Computed values

Calculations on CoPtCu (I4mm) with DFT (PBEsol) yield a net magnetic moment μ of 0.70 μB per atom. Calculations on the Ta2Al(1 0 1) surface (#140) (9.9 Å slab) with hybrid DFT (HSE06) (remark: doubtful: it includes the strain energy of another functional's geometry) yield a surface energy of 2.58 J/m^2. Calculations on the Cd5STe4(0 1 0) surface (#8) (9.0 Å slab) with DFT (PBEsol) yield an ionization potential (IP) of 5.40 eV. Calculations on the neutral H_i defect in K2Zn3O4 (#15) (vs. pure elements, 36 atoms/cell) with DFT-LDA (remark: doubtful: it includes the strain energy of another functional's geometry) yield a ΔE_f of 0.60 eV. Calculations on PdAuCu3 (#15) with SevenNet-l3i5 (machine-learned potential) yield a lowest ω_opt(Γ) (< 0 if imaginary) of 38.35 cm-1. Calculations on CoPd3Ni3 (Imm2) with DFT (r2SCAN) yield a net magnetic moment μ of 0.75 μB per atom. With hybrid DFT (HSE06), we obtain for the Mn_Ti defect (site 1 of 3) in Ti5Si (#65) (1 of 30 replaced) a DOS near E_F (about ±0.4 eV) of 0.809 states/eV per atom. Calculations on Sr2MnReSi2 (#115) with DFT (r2SCAN) yield a DOS near E_F (about ±0.4 eV) of 0.611 states/eV per atom, a spin polarization P close to the Fermi level of -4.05 %, a polycrystalline shear modulus in the Voigt-Reuss-Hill approximation of 23.61 GPa, an isotropic Young's modulus in the Voigt–Reuss–Hill (VRH) scheme of 54.64 GPa, a largest atomic spin magnetic moment of 3.302 μ_B and a Hill-averaged Poisson ratio of 0.157. Calculations on the Mg5La4Y(1 1 0) surface (#123) (11.0 Å slab) with PET-OMat-S (machine-learned potential) yield a surface energy of 0.69 J/m^2. Calculations on the CaCu4P2(0 0 1) surface (#136) (3.7 Å slab) with DFT (r2SCAN) yield an EA of 3.45 eV. With rVV10, we obtain for the Te_S defect (next to 3 Ga) in Ga7AlSe6S2 (#156) (1 of 6 replaced) a substitution energy of 0.82 eV. Calculations on the Ca2CdAsBi(1 0 0) surface (#36) (8.9 Å slab) with HISS+SOC yield an EA of 3.23 eV. With DFT (r2SCAN), we obtain for the Cu2InFeSe4(1 0 0) surface (#121) (8.5 Å slab) a net magnetic moment μ of 0.46 μB per atom. Calculations on the neutral Va_Si defect (next to 6 Ni, 1 Ru and 6 Si) in RuNi3Si4 (#146) (vs. pure elements, 32 atoms/cell) with hybrid DFT (HSE06) (remark: doubtful: it includes the strain energy of another functional's geometry) yield a ΔE_f of 0.40 eV. Calculations on Ta3Nb3Co4Cu2 (I4/mmm) with hybrid DFT (HSE06) yield a ΔH_f of 0.22 eV per atom. Calculations on LiHg2GaTe4 (#121) with PBEsol+D3(BJ) yield a c44 of 20.78 GPa, a Hill-averaged Poisson ratio of 0.358, a v_L (polycrystal) of 2.961 km/s, a polycrystalline transverse sound velocity of 1.392 km/s and a θ_D from elastic constants of 148.6 K. With PBEsol+DMFT, we obtain for the Hf2ZrTiN4(11-20) surface (#166) (6.3 Å slab) a largest persistent d-electron local moment in the paramagnet of 0.172 μ_B, a largest instantaneous d-electron local moment of 1.437 μ_B and a mass enhancement m*/m of 1.057. Calculations on a neutral Ir vacancy (next to 6 La and 3 Sb) in LaIrSb (P31m) (27-atom cell) with DFT (r2SCAN) yield a DOS near E_F (about ±0.4 eV) of 0.458 states/eV per atom. With mBEEF, we obtain for Cs2K2CdP2 (#166) a CBM effective mass of 0.35 m0. Calculations on the neutral Va_As defect (site 3 of 6) in In7As6Sb (#1) (28 atoms per supercell) with DFT (PBEsol) yield a calculated energy gap between occupied and unoccupied states of 0.000 eV. With PET-OMAD-S (machine-learned potential), we obtain for ZrTa2C3 (#139) a ΔH_f of -0.80 eV per atom. Calculations on the (10-11) surface of Zr5C4 (R-3m) (11.5 Å film) with hybrid DFT (HSE06) yield a calculated band gap of 0.00 eV. With MS1, we obtain for the neutral Va_Nb defect (next to 4 C and 2 N) in ZrNbCN (#25) (32 atoms per supercell) a DOS near E_F (about ±0.4 eV) of 0.290 states/eV per atom. With hybrid DFT (HSE06), we obtain for Cu2CoCrO4 (C2/m) a unit-cell edge length a of 5.012 Å, a cell parameter along the b axis of 2.914 Å and a lattice parameter c of 11.33 Å. Calculations on CdInPSe (#160) with MACE-MPA-0 (machine-learned potential) (remark: without LO-TO splitting) yield a highest Γ-point phonon frequency of 279 cm-1. Calculations on a nanosheet of In7GaSe8 (#8) (number of layers: 2) with HSE12s+SOC (remark: doubtful) yield an ionization potential (IP) of 6.04 eV. Calculations on the CdHg4SeTe4(0 1 0) surface (#44) (9.1 Å slab) with TM yield a calculated lowest direct bandgap of 0.809 eV. With r2SCAN+D3(BJ), we obtain for a nanosheet of ScBi4SbTe9 (#8) (number of layers: 2) a calculated band gap of 0.93 eV. With hybrid DFT (HSE06), we obtain for Ta6CrRu (I4/mmm) (remark: doubtful: it includes the strain energy of another functional's geometry) a ΔH_f of -0.11 eV per atom. With PET-OMat-S (machine-learned potential), we obtain for the (100) surface of Ag2GeSTe2 (Cmc21) (6.5 Å film) a surface energy of 0.09 J/m^2. With rVV10, we obtain for the neutral Va_Ag defect (site 2 of 2) in silver iodide (#186) (I-rich environment, 32 atoms per supercell) a ΔE_f of -0.25 eV. Calculations on a neutral Pt-on-Ca antisite in CaPt4Al6 (P-6m2) (66-atom cell, from the pure elements) with PET-OMat-S (machine-learned potential) yield a ΔE_f of 2.42 eV.